First-principles data

VMg3O4 (space group Pm-3m); r2SCAN+U; second-order elastic constant C11: 344 GPa; second-order elastic constant C12: 85.5 GPa; second-order elastic constant C44: 127 GPa
Al3PtRh2 (space group P4/mmm); r2SCAN meta-GGA (remark: elastically unstable); second-order elastic constant C11: 202 GPa; second-order elastic constant C12: 274 GPa; second-order elastic constant C13: 155 GPa; second-order elastic constant C33: 338 GPa; second-order elastic constant C44: 109 GPa; second-order elastic constant C66: 114 GPa
TiCu2S3 (space group C2/m); r2SCAN meta-GGA; second-order elastic constant C11: 142 GPa; second-order elastic constant C12: 48.0 GPa; second-order elastic constant C13: 42.6 GPa; second-order elastic constant C22: 133 GPa; second-order elastic constant C23: 48.3 GPa; second-order elastic constant C33: 92.3 GPa
Fe-langasite NbFe3Sr3Si2O14; r2SCAN+U; second-order elastic constant C11: 129 GPa; second-order elastic constant C12: 71.9 GPa; second-order elastic constant C13: 71.4 GPa; second-order elastic constant C33: 193 GPa; second-order elastic constant C44: 41.3 GPa; second-order elastic constant C14: -8.7 GPa
InZnCa6 (space group I4/mmm); r2SCAN meta-GGA; second-order elastic constant C11: 44.9 GPa; second-order elastic constant C12: 10.8 GPa; second-order elastic constant C13: 18.2 GPa; second-order elastic constant C33: 32.9 GPa; second-order elastic constant C44: 21.4 GPa; second-order elastic constant C66: 19.8 GPa
SnGa2Au4 (space group Cmmm); r2SCAN meta-GGA (remark: elastically unstable); second-order elastic constant C44: 17.9 GPa; second-order elastic constant C55: -0.8 GPa; second-order elastic constant C66: 20.6 GPa
Y6PS5 (space group C2/m); r2SCAN meta-GGA; second-order elastic constant C11: 163 GPa; second-order elastic constant C12: 51.8 GPa; second-order elastic constant C13: 71.5 GPa; second-order elastic constant C22: 161 GPa; second-order elastic constant C23: 72.2 GPa; second-order elastic constant C33: 139 GPa
RuLu3 (space group Pnma); r2SCAN meta-GGA; second-order elastic constant C11: 111 GPa; second-order elastic constant C12: 55.1 GPa; second-order elastic constant C13: 60.4 GPa; second-order elastic constant C22: 119 GPa; second-order elastic constant C23: 42.9 GPa; second-order elastic constant C33: 114 GPa
CuIrCoSi (space group F-43m); r2SCAN meta-GGA; second-order elastic constant C11: 293 GPa; second-order elastic constant C12: 195 GPa; second-order elastic constant C44: 104 GPa
BeCdSe2 (space group Cm); r2SCAN meta-GGA; second-order elastic constant C46: 7.3 GPa
IrRhBaAs2 (space group I-4m2); r2SCAN meta-GGA; second-order elastic constant C11: 183 GPa; second-order elastic constant C12: 76.7 GPa; second-order elastic constant C13: 56.2 GPa; second-order elastic constant C33: 109 GPa; second-order elastic constant C44: 33.9 GPa; second-order elastic constant C66: 83.6 GPa
Cu2LaBaGe2 (space group P-3m1); r2SCAN meta-GGA; second-order elastic constant C11: 117 GPa; second-order elastic constant C12: 48.2 GPa; second-order elastic constant C13: 38.0 GPa; second-order elastic constant C33: 97.6 GPa; second-order elastic constant C44: 32.3 GPa; second-order elastic constant C14: 1.6 GPa